When a hydrogen interstitial adjacent to a substitutional antimony dopant in Si (total magnetic moment 0 μB for q = +2 and 1 μB for q = +1) is calculated with r2SCAN meta-GGA (remark: one charge is never the lowest (negative U); the pair isn't bound at some charges), the mass-weighted structural difference ΔQ = (Σ m_i ΔR_i²)^½ between charge states +2 and +1 is 0.71 amu^½ Å and the largest single-atom relaxation between charge states +2 and +1 is 0.12 Å.

We ran HSE06 hybrid DFT on a germanium substitutional on silicon in β-Si3N4 (space group P63/m, no. 176) (total magnetic moment 0 μB for q = 0 and 1 μB for q = -1) (remark: one charge is never the lowest (negative U)) and found that its mass-weighted structural difference ΔQ = (Σ m_i ΔR_i²)^½ between charge states 0 and -1 is 2.59 amu^½ Å and its largest single-atom relaxation between charge states 0 and -1 is 0.24 Å.

When a nitrogen interstitial in monoclinic Ga1 In1 O4 Zn1 (space group P2/m, no. 10) (cation-ordered structure, total magnetic moment 2 μB for q = +1 and 1 μB for q = 0, metastable configuration at q = +1) is calculated with DD-r²SCAN (remark: one charge is never the lowest (negative U)), the mass-weighted structural difference ΔQ = (Σ m_i ΔR_i²)^½ between charge states +1 and 0 is 3.32 amu^½ Å and the largest single-atom relaxation between charge states +1 and 0 is 0.18 Å.

We ran HSE06 hybrid DFT on oxygen vacancy (V_O) close to the interface between amorphous HfO2 and amorphous In3GaZn2O8 (d = 1.6 Å from interface 2 into a-In3GaZn2O8, first shell 1 Hf / 2 In / 1 Zn) (remark: one site in one model; one charge is only metastable; the glass itself may hold the carrier; includes a wider rearrangement of the stack; a lower structure may be missing; this method missed its lab check; includes rebonding) and found that its mass-weighted atomic displacement on charge capture or emission, ΔQ (+2/0) is 15.0 amu^½ Å.

We ran DD-r²SCAN on a titanium substitutional on hafnium in ferroelectric orthorhombic HfO2 (total magnetic moment 0 μB for q = 0 and 1 μB for q = -1) and found that its mass-weighted structural difference ΔQ = (Σ m_i ΔR_i²)^½ between charge states 0 and -1 is 1.95 amu^½ Å and its largest single-atom relaxation between charge states 0 and -1 is 0.17 Å.

We ran r2SCAN meta-GGA on a boron substitutional on silicon in low quartz (SiO2) (total magnetic moment 1 μB for q = 0 and 0 μB for q = -1) and found that its mass-weighted structural difference ΔQ = (Σ m_i ΔR_i²)^½ between charge states 0 and -1 is 4.25 amu^½ Å and its largest single-atom relaxation between charge states 0 and -1 is 0.62 Å.

We ran DD-r²SCAN on Ir on Al's site in α-Al2O3 (space group R-3c) (net spin 1 μB at charge +1 and 0 μB at charge 0) and found that its mass-weighted structural difference ΔQ = (Σ m_i ΔR_i²)^½ between charge states +1 and 0 is 0.90 amu^½ Å and its largest single-atom relaxation between charge states +1 and 0 is 0.07 Å.

We ran DD-r²SCAN on a substitutional mercury dopant in Ge (total magnetic moment 2 μB for q = 0 and 1 μB for q = -1) (remark: the spin is unsure; depends on the cell's size) and found that its mass-weighted structural difference ΔQ = (Σ m_i ΔR_i²)^½ between charge states 0 and -1 is 1.26 amu^½ Å and its largest single-atom relaxation between charge states 0 and -1 is 0.04 Å.